Simulation summary

W₂Mo₂GeSi₇ (P4mm, tetragonal), +2.4% biaxial strain in the (001) plane by r²SCAN -> lattice strain perpendicular to the (001) planes -0.762 %